{"compound": "VNbWRu3", "space_group": "P4mm", "system": "(001) biaxial strain, ε = +1.6%", "method": "r²SCAN", "remark": "doubtful", "longest Ru–X distance (X = first-shell neighbor) [Å]": 2.964}
{"compound": "Sc3SbSTe5", "space_group": "R3m", "method": "rev-vdW-DF2", "formation energy [eV atom⁻¹]": -1.04}
{"compound": "YGeTaO6", "space_group": "P312", "method": "r²SCAN", "median energy of optical transitions [eV]": 9.461}
{"compound": "ordered Sc0.4In0.4Al0.2N", "space_group": "R3m", "system": "R3m ordering, 25% unlike pairs", "method": "r²SCAN", "density [g/cm^3]": 6.110, "average nearest-neighbour interatomic distance [Å]": 2.219}